Calculated properties

r2SCAN+rVV10 gives monoclinic AgTa4Se6S2 (space group C2/m) a CIE L* of 62, a redness (a*) of -3, a CIELAB yellow-blue coordinate b* of -2 and a chroma C* of 4.
r2SCAN gives rhombohedral MgPd4Ga3 (space group R3) a CIE L* of 79, a redness (a*) of 1, a CIELAB yellow-blue coordinate b* of 2 and a chroma C* of 2.
r2SCAN predicts that Zr2Ru5ZnSi2 (space group P4/mbm) has a CIE L* of 77, a redness (a*) of 1, a CIELAB yellow-blue coordinate b* of 0.00 and a chroma C* of 1.
r2SCAN gives orthorhombic Zr2TaRu3 (space group Cmmm) a CIE L* of 76, a redness (a*) of 0.00, a CIELAB yellow-blue coordinate b* of -1 and a chroma C* of 1.